| Formula | Symmetry | System | experimental value | Method | Remark | Result |
|---|---|---|---|---|---|---|
| In₂AgBa | R3m, #160 | - | - | r2SCAN | - | phonon contribution to the basal-plane electrical resistivity at 300 K 23.35 μΩ-cm; phonon-limited resistivity along the c axis at 300 K 65.95 μΩ-cm; λep 0.483; electron mean free path (EMFP) at 300 K 8.120 nm |
| TaZr | P4/nmm, #129 | - | - | rev-vdW-DF2 | - | electronic DOS in a window of about ±0.2 eV centered on the Fermi energy 1.340 states/eV per atom; average Fermi velocity 3.982 10⁵ m/s |
| TaSbV₂O₁₀ | Amm2, #38 | - | - | r2SCAN | - | conduction-band effective mass 2.08 m₀ |
| hcp cobalt | - | - | - | HSE06 | doubtful: it relaxed to a cell whose proportions differ from the given one's by over 8%; without LO-TO splitting | maximum zone-center phonon frequency (no LO-TO splitting) 259 1/cm |
| L12 Ni3Fe | Pm-3m | - | - | r2SCAN | without LO-TO splitting | maximum zone-center phonon frequency (no LO-TO splitting) 292 1/cm |
| Cd₃Mg₂SeS₄ | Cm, #8 | - | - | HSE06 | - | calculated E_gap 2.81 eV |
| GaZnBa | P4/nmm, #129 | - | - | r2SCAN | - | V/N 27.5 Å³ per atom |
| SnHf₃O₈ | I-42m, #121 | - | - | HSE06 | - | calculated smallest direct gap 5.603 eV |
| layered perovskite rubidium tetrafluoromanganate(II) | - | - | - | LDA | - | maximum local spin moment 4.751 μB |
| SrLiAs | P4/nmm, #129 | - | - | HSE06 | without LO-TO splitting | maximum zone-center phonon frequency (no LO-TO splitting) 393 1/cm |
| Hg₂Zn₂Se₃Te | P3m1, #156 | - | - | Stillinger-Weber (force field) | - | second-order elastic constant C44 17.83 GPa; isotropic Poisson ratio (VRH) 0.334; polycrystalline longitudinal sound velocity 3.530 km/s; transverse acoustic velocity vT in polycrystalline form 1.763 km/s; θD^el 197.1 K |
| rhombohedral LN | R3c, #161 | under +3.6% shear between [0001] and [1-100] | unstrained LiNbO3 (R3c): electronic permittivity = 4.5 (single crystal, at 1060 nm, square of refractive index at 1.06 um), refractive index = 2.286 (single crystal, n0) | r2SCAN | - | lowest zone-centre optic mode frequency (negative when imaginary) 155.2 1/cm; average electronic part of the relative permittivity 4.883; static refractive index n(0) averaged over directions 2.210 |